Simulation summary

Q: What does LDA give for ordered Hg0.5Zn0.5Se0.875S0.125 (space group P1)?
A: The energy of mixing ΔE_mix (reference states: HgZnS2 and HgZnSe2, both in space group Pna21) is 1.350 meV/atom.